Simulation summary

r2SCAN run on LuCu₅ [F4̄3m], neutral vacancy on the copper sublattice (V_Cu) (6-fold site), periodic cell with 24 atoms finished: density of states within about 0.4 eV of the Fermi level = 0.457 states/eV per atom